Computed values

When CdBiO₃ (R3, no. 146) is calculated with HSE, the VRH shear modulus G is 37.53 GPa, the Young's modulus E in the Hill approximation is 101.5 GPa, the elastic constant C11 is 206.6 GPa, the elastic constant C12 is 121.3 GPa, the elastic constant C13 is 72.11 GPa and the elastic constant C33 is 132.7 GPa.
When Co₃RhSb₈ (P1, no. 1) is calculated with PET-OMat-S (machine-learned potential), the VRH shear modulus G is 54.79 GPa, the Young's modulus E in the Hill approximation is 138.9 GPa, the highest Gamma-point phonon wavenumber of the calculated cell is 251.3 cm-1, the formation energy referenced to the P21/c phases of RhSb₂ and CoSb₂ is 3.813 meV/atom, the Poisson's ratio (Voigt–Reuss–Hill average) is 0.268 and the longitudinal sound speed in the polycrystalline material is 4.570 km s⁻¹.
We ran SevenNet-0 (machine-learned potential) on Cs2Ag2CrTe4 (C2/m) and found that its VRH shear modulus G is 7.60 GPa, its Young's modulus E in the Hill approximation is 20.37 GPa, its highest Gamma-point phonon wavenumber of the calculated cell is 189.7 cm-1, its Poisson's ratio (Voigt–Reuss–Hill average) is 0.340, its longitudinal sound speed in the polycrystalline material is 2.334 km s⁻¹ and its polycrystalline transverse sound velocity is 1.150 km s⁻¹.
When rock-salt barium monotelluride (Fm3̄m, no. 225) is calculated with r²SCAN, the VRH shear modulus G is 17.99 GPa, the Young's modulus E in the Hill approximation is 45.14 GPa, the elastic constant C11 is 72.84 GPa, the elastic constant C12 is 9.58 GPa, the elastic constant C44 is 12.10 GPa and the Poisson's ratio (Voigt–Reuss–Hill average) is 0.255.
We ran PET-OMat-S (machine-learned potential) on ditantalum pentoxide (Ta₂O₅) (C2/m, no. 12) and found that its VRH shear modulus G is 25.37 GPa, its Young's modulus E in the Hill approximation is 68.81 GPa, its Poisson's ratio (Voigt–Reuss–Hill average) is 0.356, its longitudinal sound speed in the polycrystalline material is 4.493 km s⁻¹, its polycrystalline transverse sound velocity is 2.123 km s⁻¹ and its θ_D from elastic constants is 268.3 K. Measurements on Ta2O5 (phase not stated) find a shear modulus of 58 GPa (effective C44 of textured sputtered film, surface acoustic waves), a Young's modulus of 116 GPa (film, ion-beam sputtered, 150 nm on fused silica, nanoindentation continuous stiffness), a Poisson's ratio of 0.23 (deposited film), a longitudinal speed of sound of 4.8 km/s (textured sputtered film, surface acoustic waves) and a transverse speed of sound of 2.6 km/s (textured sputtered film, surface acoustic waves).
We ran PET-OMat-S (machine-learned potential) on Au₈Ag₃Ga₂ (Cmmm, no. 65) and found that its VRH shear modulus G is 20.26 GPa, its Young's modulus E in the Hill approximation is 56.67 GPa, its Poisson's ratio (Voigt–Reuss–Hill average) is 0.399, its longitudinal sound speed in the polycrystalline material is 2.987 km s⁻¹, its polycrystalline transverse sound velocity is 1.227 km s⁻¹ and its θ_D from elastic constants is 154.0 K.
When CaMgAgInSe₄ (I4̄, no. 82) is calculated with HSE, the VRH shear modulus G is 10.76 GPa, the Young's modulus E in the Hill approximation is 29.76 GPa, the formation energy referenced to the I4̄2m phases of Mg₂AgInSe₄ and Ca₂AgInSe₄ is -1.967 meV/atom, the Poisson's ratio (Voigt–Reuss–Hill average) is 0.383, the longitudinal sound speed in the polycrystalline material is 3.653 km s⁻¹ and the polycrystalline transverse sound velocity is 1.591 km s⁻¹.
When Au6AgIn2 (P42/mnm) is calculated with PET-OMAD-S (machine-learned potential), the VRH shear modulus G is 19.09 GPa, the Young's modulus E in the Hill approximation is 54.48 GPa, the elastic constant C11 is 151.8 GPa, the elastic constant C12 is 109.3 GPa, the elastic constant C13 is 112.7 GPa and the elastic constant C33 is 144.2 GPa.